Simulation summary

crystal & symmetry & case & method & isotropic ¹⁷O hyperfine coupling a [MHz] & axial ¹⁷O hyperfine coupling b (A∥ = a + 2b) [MHz] & quadrupole coupling eQVzz/h of ¹⁷O [MHz] & net spin on the atom (in its Voronoi cell) [electrons] \\
\hline
monoclinic ZrO$_{2}$ & P2$_{1}$/c & N-La pair (N$_{O}$–La$_{Zr}$), charge +1, spin 1/2, on the O site with 3 Zr at a mean 2.09 Å, about C1 symmetry, nucleus: O with 3 Zr at 2.08 to 2.12 Å, 2.7 Å from the atom with the most spin & DD-PBE0 on HSE06 geometries & -9.98 & -4.92 & -1.09 & 0.028 \\